Simulation summary

A 2D form of triclinic indium selenide InSe3 (P1) (2-layer) was studied in HSE06+D3, where its mean nearest-neighbor separation equals 2.440 Å, its out-of-plane distance between the outermost atoms equals 11.22 Å and its avg. interlayer spacing equals 6.588 Å.
The (11-20) facet of rhombohedral InGa3PAs3 (R3m) (film thickness 8.1 Å) was studied in HSE06 hybrid DFT, where its mean nearest-neighbor separation equals 2.436 Å, its film thickness (nucleus to nucleus) equals 7.121 Å and its min. internuclear distance equals 2.346 Å.
The (10-10) facet of hexagonal Cr-Ru compound CrRu2 (P6_3/mmc) (film thickness 7.1 Å) was studied in GGA-PBEsol, where its mean nearest-neighbor separation equals 2.384 Å, its film thickness (nucleus to nucleus) equals 5.765 Å and its min. internuclear distance equals 2.245 Å.
Within r2SCAN meta-GGA, the (10-10) facet of hexagonal Sr-Mg-Zn compound Sr2Mg6Zn3 (P-62m) (film thickness 22.1 Å) is found to have a mean nearest-neighbor separation of 2.860 Å, a film thickness (nucleus to nucleus) of 20.18 Å and a min. internuclear distance of 2.649 Å.
The (001) facet of cubic Mo-Pd compound MoPd12 (Im-3) (film thickness 11.0 Å) was studied in r2SCAN meta-GGA, where its mean nearest-neighbor separation equals 2.623 Å, its film thickness (nucleus to nucleus) equals 9.893 Å and its min. internuclear distance equals 2.551 Å.
The (010) facet of monoclinic CuGaSTe (Cc) (film thickness 4.0 Å) was studied in HSE06 hybrid DFT, where its mean nearest-neighbor separation equals 2.294 Å, its film thickness (nucleus to nucleus) equals 2.468 Å and its min. internuclear distance equals 2.192 Å.
Within HSE06 hybrid DFT, the (100) facet of triclinic CsTiSeS2 (P-1) (film thickness 10.8 Å) is found to have a mean nearest-neighbor separation of 2.524 Å, a film thickness (nucleus to nucleus) of 9.032 Å and a min. internuclear distance of 2.145 Å.
Within r2SCAN meta-GGA, the (110) facet of tetragonal Ti-In-Al compound Ti3InAl2 (P4/mmm) (film thickness 6.1 Å) is found to have a mean nearest-neighbor separation of 2.820 Å, a film thickness (nucleus to nucleus) of 4.531 Å and a min. internuclear distance of 2.774 Å.
The (10-10) facet of hexagonal W-Rh compound WRh5 (P-62m) (film thickness 12.2 Å) was studied in r2SCAN meta-GGA, where its mean nearest-neighbor separation equals 2.634 Å, its film thickness (nucleus to nucleus) equals 10.84 Å and its min. internuclear distance equals 2.571 Å.
Within r2SCAN meta-GGA, the (010) facet of orthorhombic Ti-Nb-Ru-Al compound TiNbRu3Al (Amm2) (film thickness 6.4 Å) is found to have a mean nearest-neighbor separation of 2.603 Å, a film thickness (nucleus to nucleus) of 4.405 Å and a min. internuclear distance of 2.567 Å.
Within r2SCAN meta-GGA, the (010) surface of La3NTeSe (P21/m) (6.3 Å film) is found to have a mean nearest-neighbor separation of 2.616 Å, a film thickness (nucleus to nucleus) of 4.514 Å and a min. internuclear distance of 2.138 Å.
Within r2SCAN meta-GGA, the (001) facet of monoclinic tantalum molybdenum carbide Ta2Mo2C3 (C2/m) (film thickness 5.2 Å) is found to have a mean nearest-neighbor separation of 2.053 Å, a film thickness (nucleus to nucleus) of 3.422 Å and a min. internuclear distance of 1.964 Å.
Within r2SCAN meta-GGA, the (100) surface of Hf2Ni2Sn (P42/mnm) (10.5 Å film) is found to have a mean nearest-neighbor separation of 2.574 Å, a film thickness (nucleus to nucleus) of 9.190 Å and a min. internuclear distance of 2.471 Å.
Within HSE06+D3, a 2D form of monoclinic W2MoS4Te2 (Cm) (2-layer) is found to have a mean nearest-neighbor separation of 2.455 Å, an out-of-plane distance between the outermost atoms of 10.22 Å and an avg. interlayer spacing of 6.707 Å.
Within r2SCAN meta-GGA, the (001) facet of tetragonal Cr-Rh compound Cr2Rh3 (I4/mmm) (film thickness 9.1 Å) is found to have a mean nearest-neighbor separation of 2.523 Å, a film thickness (nucleus to nucleus) of 6.961 Å and a min. internuclear distance of 2.500 Å.
Within r2SCAN meta-GGA, the (100) facet of tetragonal Ti-In-Bi compound Ti5InBi2 (I4/mcm) (film thickness 10.6 Å) is found to have a mean nearest-neighbor separation of 2.795 Å, a film thickness (nucleus to nucleus) of 9.287 Å and a min. internuclear distance of 2.716 Å.
Within GGA-PBEsol, the (10-11) facet of rhombohedral Co-Cu-Al compound Co2Cu2Al (R-3m) (film thickness 8.8 Å) is found to have a mean nearest-neighbor separation of 2.387 Å, a film thickness (nucleus to nucleus) of 7.543 Å and a min. internuclear distance of 2.323 Å.
The (100) surface of Mg4Bi2N (I4/mmm) (10.9 Å film) was studied in r2SCAN meta-GGA, where its mean nearest-neighbor separation equals 2.390 Å, its film thickness (nucleus to nucleus) equals 9.137 Å and its min. internuclear distance equals 2.117 Å.
The (100) surface of SrLa4Pt4 (I4/m) (14.3 Å film) was studied in r2SCAN meta-GGA, where its mean nearest-neighbor separation equals 2.898 Å, its film thickness (nucleus to nucleus) equals 13.20 Å and its min. internuclear distance equals 2.815 Å.
Within GGA-PBEsol, a (11-20)-oriented film of Sr-Cu compound SrCu (about 8 Å thick, with silver in place of the outermost copper) is found to have a mean nearest-neighbor separation of 2.806 Å, an out-of-plane distance between the outermost atoms of 6.672 Å and a nearest-neighbour separation between a substitutional atom and the host film of 2.568 Å.
The (010) facet of orthorhombic zirconium tantalum carbide ZrTa5C6 (Cmmm) (film thickness 20.1 Å) was studied in r2SCAN meta-GGA, where its mean nearest-neighbor separation equals 2.200 Å, its film thickness (nucleus to nucleus) equals 18.13 Å and its min. internuclear distance equals 2.081 Å.
The (101) facet of tetragonal Y-Ni-Cu compound YNi2Cu4 (I4/mmm) (film thickness 11.3 Å) was studied in r2SCAN meta-GGA, where its mean nearest-neighbor separation equals 2.424 Å, its film thickness (nucleus to nucleus) equals 9.866 Å and its min. internuclear distance equals 2.339 Å.
The (110) facet of tetragonal V-Co-Ga compound VCo2Ga3 (P4/mmm) (film thickness 5.9 Å) was studied in GGA-PBEsol (remark: doubtful), where its mean nearest-neighbor separation equals 2.437 Å, its film thickness (nucleus to nucleus) equals 4.391 Å and its min. internuclear distance equals 2.377 Å.
The (010) facet of monoclinic scandium selenide Sc2Se3 (P2_1/m) (film thickness 9.5 Å) was studied in HSE06 hybrid DFT, where its mean nearest-neighbor separation equals 2.560 Å, its film thickness (nucleus to nucleus) equals 8.582 Å and its min. internuclear distance equals 2.457 Å.